- rhombohedral Ag<sub>3</sub>I<sub>8</sub>Th [No. 166]: r²SCAN+rVV10 spin contribution to the total magnetic moment with SOC 0.60 μB per formula unit